{"formula": "Cu3Ir4O12", "sg": "Im-3, #204", "case": "neutral iridium self-interstitial, 38-atom cell, from the pure elements", "xc": "PBEsol", "formation energy [eV]": 3.49}